With r²SCAN, we obtain for V (P63/mmc) a smallest vanadium–vanadium separation d_min of 2.39 angstrom.
Calculations on Cs2CaCdAs2 (P-4m2) with r2SCAN+rVV10 yield a minimum Ca–As interatomic distance of 2.88 angstrom, a minimum Cd–As interatomic distance of 2.88 angstrom and a minimum Cs–As interatomic distance of 3.73 angstrom.
With r2SCAN+U, we obtain for Cu₂NiTeO₆ (I2₁2₁2₁, #24) a minimum Cu–O interatomic distance of 1.91 angstrom, a minimum Te–O interatomic distance of 1.92 angstrom and a minimum Ni–O interatomic distance of 2.01 angstrom.
Calculations on Cs₂NaPuBr₆ (Fm3̄m, #225) with r2SCAN+rVV10 yield a minimum Na–Br interatomic distance of 2.83 angstrom, a minimum Pu–Br interatomic distance of 2.84 angstrom and a minimum Cs–Br interatomic distance of 4.01 angstrom.